Computed values

Within r2SCAN+rVV10, the reaction Si-O + H2O → Si-OH + H-O of one molecule with one Si-O bond in CaMgSi2O6 with an amorphous structure (one scissile bond of 1.7 Å selected for a low-lying transition state, with 5 O around the target Si and 2 Si around the leaving O, whose other bond is at 126° to it) (remark: this method missed its lab check on reaction energies; a learned potential made the glass; other bonds change too; the search is unsure in glasses with a metal) is found to have a reaction energy (from the free gas and the empty glass, negative if favourable) of -0.89 eV.

Within B2GP-PLYP-D3(BJ)//ωB97X-D3(BJ), the electron-attachment-induced fragmentation of vapor-phase Te(SiH3)Cl into Te(SiH3)⁻ and neutral Cl (remark: not checked against measurements) is found to have a thermochemical threshold energy at 0 K of 0.15 eV.

A H interstitial in monoclinic HfO2 (charge 0, spin 1/2, about C1 symmetry, nucleus: O with 3 Hf at 2.04 to 2.14 Å and 1 H at 2.20 Å, 2.2 Å from the atom with the most spin) was studied in HSE06 (remark: this charge is never the stable one; the sign means little, as η is near 1), where its quadrupole coupling eQVzz/h of ¹⁷O equals -0.68 MHz and its field-gradient asymmetry η equals 0.99.

Within r2SCAN, an O atom (bonded to 2 In and 2 Ga; 3.91 Å from the defect) at an O vacancy holding one H (charge +1; as H on metal; the missing O was bonded to 1 In and 2 Ga; nearest metals Ga at 1.9 Å, Ga at 2.0 Å, In at 2.3 Å, In at 3.3 Å and Ga at 3.5 Å) in amorphous In-Ga oxide (In:Ga = 1:2) (remark: not checked against measurements; a learned potential made the glass; without the cell's charged background, about 0.2 eV higher per unit of positive charge; with the core hole its sign may differ) is found to have an initial-state O 1s binding-energy shift (relative to its element's mean in the defect-free film) of -0.25 eV and an initial-state O 1s binding-energy shift (relative to the same atom without the defect) of 0.15 eV.

Within ωB97M-V/SMD//B3LYP-D4 with 12 explicit outer waters, the aqueous species NiCl3(H2O)3⁻ (oct., spin mult. 3) is found to have a total intrinsic atomic orbital charge on the outer waters of -0.11 e.

the entrance-channel complex of the gas-phase MoOF4 + HOSiH2OSiH2OH → MoO(OSiH2OSiH2OH)F3 + HF reaction (singlet; second reactant: a molecular model of a pair of neighbouring silanols; surface modeled: silica) was studied in PW6B95-D3(BJ)//ωB97X-D3(BJ) (remark: not checked against measurements), where its enthalpy at 298 K relative to the separated reactants equals -76.6 kJ/mol.

The 30° Shockley partial in BN in F-43m (Burgers vector 1/6⟨112⟩, line along ⟨110⟩, glide plane (111), lowest core structure found, dipole array with cores 12 Å apart) was studied in r2SCAN (remark: not checked against measurements), where its lowest change in an atom's Voronoi volume from the bulk (at the N core) equals -3.4 % and its highest change in an atom's Voronoi volume from the bulk (at the N core) equals 14.1 %.

An H atom (neighbours Zn at 1.87 Å (which has 3 O), In at 1.95 Å (5 O); nearest O at 2.68 and 2.70 Å) at interstitial H (charge -1; as H on metal; nearest metals Zn at 1.9 Å, In at 1.9 Å, Ga at 2.6 Å, In at 2.8 Å and Zn at 2.8 Å) in amorphous In-Ga-Zn oxide (In:Ga:Zn = 1:3:2) was studied in r2SCAN (remark: such values missed their lab check, which had only other elements; a learned potential made the glass; usually not the lowest form at this charge; includes a lasting rearrangement of the glass), where its quadrupole coupling C_Q of ²H equals 0.037 MHz and its field-gradient asymmetry η equals 0.02.

Within DD-PBE0 on HSE06 geometries, N-site C next to an O interstitial in β-Si3N4 (charge state +2, total spin 1/2, N site with CN = 3 (avg. N–Si 1.73 Å), point group ≈ C1) is found to have a net spin on all the C atoms of 0.70 electrons, a net spin on all the N atoms of 0.17 electrons, a net spin on all the O atoms of 0.05 electrons and a net spin on all the Si atoms of 0.08 electrons.

Within r2SCAN+rVV10, a 5-layer stack of MoS2 in AbA BcB AbA BcB CbC stacking (atomic planes listed from the bottom, A/B/C for anions and a/b/c for cations) (remark: not checked against measurements) is found to have a mean electrostatic potential at layer 2's atoms minus layer 1's (from the bottom) of -45.9 mV, an electron transfer upward from layer 1 to layer 2 of 1.70 ×10¹² cm⁻², a mean electrostatic potential at layer 3's atoms minus layer 2's (from the bottom) of 54.7 mV, an electron transfer upward from layer 2 to layer 3 of -1.81 ×10¹² cm⁻², a mean electrostatic potential at layer 4's atoms minus layer 3's (from the bottom) of -56.1 mV and an electron transfer upward from layer 3 to layer 4 of 1.80 ×10¹² cm⁻².

a Si dangling bond (backed by three O) with added H near the interface of SiO2 on the polar faces of 4H-SiC (4.6 Å into the amorphous SiO2 from interface 1, the Si face, (0001), of 4H-SiC against SiO2) was studied in r2SCAN (remark: one site in one model; shallow levels aren't counted; a lower structure may be missing), where its stable charge across the gap of 4H-SiC equals 0.00 e.

CCHCHCCHCHCHCO* → CHCHCHCCHCHC* + CO* on Rh(211) was studied in optB88-vdW//rev-vdW-DF2 (remark: not checked against measurements), where its reaction energy (each species adsorbed separately) equals -1.11 eV.